{"formula": "HfTa4C5", "sg": "C2/m", "case": "neutral Ta vacancy (site 2 of 2), 30-atom cell", "xc": "PBEsol", "mean outward displacement of first-shell atoms from the defect site [Å]": 0.066, "largest atomic shift in the host crystal [Å]": 0.113}
{"formula": "CdZn4S5", "sg": "Cm, monoclinic", "case": "neutral zinc vacancy (site 4 of 4), 30-site supercell", "xc": "PBE", "mean outward displacement of first-shell atoms from the defect site [Å]": 0.011, "largest atomic shift in the host crystal [Å]": 0.089}
{"formula": "rhombohedral bismuth iron oxide", "case": "neutral iron-on-bismuth antisite defect, 30-site supercell", "xc": "PBE", "mean outward displacement of first-shell atoms from the defect site [Å]": -0.227, "largest atomic shift in the host crystal [Å]": 0.416}
{"formula": "MgCdZnO3", "sg": "P3m1", "case": "neutral Zn-on-Mg antisite, 24-atom cell", "xc": "PBE", "mean outward displacement of first-shell atoms from the defect site [Å]": 0.025, "largest atomic shift in the host crystal [Å]": 0.027}
{"formula": "In6PAs5", "sg": "Cm, monoclinic", "case": "neutral phosphorus-on-arsenic antisite defect (site 4 of 5), 36-site supercell", "xc": "r²SCAN", "mean outward displacement of first-shell atoms from the defect site [Å]": -0.061, "largest atomic shift in the host crystal [Å]": 0.066}
{"formula": "Ga2SeS", "sg": "P3m1", "case": "neutral Se vacancy (site 1 of 4), 48-atom cell", "xc": "PBE+D3(BJ)", "mean outward displacement of first-shell atoms from the defect site [Å]": -0.372, "largest atomic shift in the host crystal [Å]": 0.377}
{"formula": "Ga2BiSe4", "sg": "P4/nnc, tetragonal", "case": "neutral bismuth vacancy, 28-site supercell", "xc": "r²SCAN", "mean outward displacement of first-shell atoms from the defect site [Å]": -0.394, "largest atomic shift in the host crystal [Å]": 1.412}
{"formula": "MgAu2SiO4", "sg": "P-3m1, trigonal", "case": "neutral magnesium-on-gold antisite defect, 32-site supercell", "xc": "PBE", "mean outward displacement of first-shell atoms from the defect site [Å]": 0.046, "largest atomic shift in the host crystal [Å]": 1.436}
{"formula": "In2GaPAs2", "sg": "P3m1, trigonal", "case": "neutral phosphorus vacancy, 24-site supercell", "xc": "PBEsol", "mean outward displacement of first-shell atoms from the defect site [Å]": -0.202, "largest atomic shift in the host crystal [Å]": 1.028}
{"formula": "Sn3SSe5", "sg": "P3m1", "case": "neutral Se vacancy (site 5 of 5), 36-atom cell", "xc": "PBE+D3(BJ)", "mean outward displacement of first-shell atoms from the defect site [Å]": 0.017, "largest atomic shift in the host crystal [Å]": 0.637}
{"formula": "ScTaMo4", "sg": "F-43m, cubic", "case": "neutral molybdenum vacancy, 24-site supercell", "xc": "PBE", "mean outward displacement of first-shell atoms from the defect site [Å]": -0.150, "largest atomic shift in the host crystal [Å]": 0.162}
{"formula": "Pd2SbHg", "sg": "Fm-3m, cubic", "case": "neutral palladium-on-mercury antisite defect, 32-site supercell", "xc": "LDA", "mean outward displacement of first-shell atoms from the defect site [Å]": -0.042, "largest atomic shift in the host crystal [Å]": 0.090}
{"formula": "InGa2Al2As5", "sg": "Imm2, orthorhombic", "case": "neutral indium-on-arsenic antisite defect (next to 2 Ga and 2 In), 30-site supercell", "xc": "LDA", "mean outward displacement of first-shell atoms from the defect site [Å]": 0.093, "largest atomic shift in the host crystal [Å]": 0.173}
{"formula": "NbSiC2", "sg": "P63mc, hexagonal", "case": "neutral silicon vacancy, 32-site supercell", "xc": "PBE", "mean outward displacement of first-shell atoms from the defect site [Å]": 0.206, "largest atomic shift in the host crystal [Å]": 0.261}
{"formula": "ScCu2N2Cl", "sg": "P-6m2, hexagonal", "case": "neutral nitrogen vacancy, 24-site supercell", "xc": "PBEsol", "mean outward displacement of first-shell atoms from the defect site [Å]": 0.235, "largest atomic shift in the host crystal [Å]": 0.873}
{"formula": "CuPt-ordered InGaAs2", "case": "neutral arsenic-on-gallium antisite defect, 28-site supercell", "xc": "r²SCAN", "mean outward displacement of first-shell atoms from the defect site [Å]": 0.120, "largest atomic shift in the host crystal [Å]": 0.178}
{"formula": "TaVN2", "sg": "P3, trigonal", "case": "neutral tantalum-on-vanadium antisite defect (site 1 of 3), 36-site supercell", "xc": "r²SCAN", "mean outward displacement of first-shell atoms from the defect site [Å]": 0.040, "largest atomic shift in the host crystal [Å]": 0.048}
{"formula": "HfGe2N4", "sg": "R3m, rhombohedral", "case": "neutral hafnium vacancy (6-fold site), 28-site supercell", "xc": "PBEsol", "mean outward displacement of first-shell atoms from the defect site [Å]": 0.033, "largest atomic shift in the host crystal [Å]": 0.090}
{"formula": "GeHf3O8", "sg": "C2, monoclinic", "case": "neutral oxygen vacancy (site 4 of 4), 24-site supercell", "xc": "PBE", "mean outward displacement of first-shell atoms from the defect site [Å]": -0.284, "largest atomic shift in the host crystal [Å]": 0.370}
{"formula": "HfZrTi2W8", "sg": "P3m1, trigonal", "case": "neutral zirconium-on-titanium antisite defect (next to 1 Hf, 3 Ti and 12 W), 36-site supercell", "xc": "PBE", "mean outward displacement of first-shell atoms from the defect site [Å]": 0.017, "largest atomic shift in the host crystal [Å]": 0.022}
{"formula": "B1 cadmium monoxide", "case": "neutral cadmium vacancy, 32-site supercell", "xc": "PBEsol", "mean outward displacement of first-shell atoms from the defect site [Å]": 0.172, "largest atomic shift in the host crystal [Å]": 0.172}
{"formula": "Sc2PbSnO6", "sg": "R3, rhombohedral", "case": "neutral scandium vacancy (site 1 of 2), 30-site supercell", "xc": "PBEsol", "mean outward displacement of first-shell atoms from the defect site [Å]": 0.249, "largest atomic shift in the host crystal [Å]": 0.475}
{"formula": "MoSi2C3", "sg": "P3m1, trigonal", "case": "neutral molybdenum vacancy (site 1 of 2), 48-site supercell", "xc": "PBE", "mean outward displacement of first-shell atoms from the defect site [Å]": 0.018, "largest atomic shift in the host crystal [Å]": 0.114}
{"formula": "Sr4Bi3", "sg": "I-43d, cubic", "case": "neutral strontium vacancy, 28-site supercell", "xc": "PBEsol", "mean outward displacement of first-shell atoms from the defect site [Å]": -0.092, "largest atomic shift in the host crystal [Å]": 0.476}